DFT results

We ran HSE06-D3(BJ)//r2SCAN+rVV10 on the etch step (*O)SiF3 + HF(g) + H2O(g) → *OH + H2O(g) + SiF4(g) (HF breaking the last Si-O back bond, with H2O as the proton's relay; once the site has reacted with 2 HF) on amorphous SiO2 surface with 4.1 OH nm⁻² (starting geometry around one Si atom: Si-F bonds of 1.56, 1.57 and 1.57 Å, Si-O bond of 1.60 Å, in a cell of 1.45 nm²) (remark: not checked against measurements; one patch of a glass that a learned potential made; one site of one small amorphous model; the surface is metastable, as it has a lower form) and found that its E_coads of both molecules before reaction (negative if bound) is -1.09 eV, its reaction energy at infinite separation of both reactants and products is -0.16 eV, its reaction energy from the separated reactants to the adsorbed products, before desorption is -0.76 eV and its energy change on desorption of both gaseous products is 0.60 eV.